DFT results

Calculations on Cu2Ga4S6IBr (P1) with DFT-HSE06 (remark: doubtful: it includes the strain energy of another functional's geometry) yield an energy of mixing from CuGa2S3Br and CuGa2S3I in the Cm structure of -0.666 meV/atom.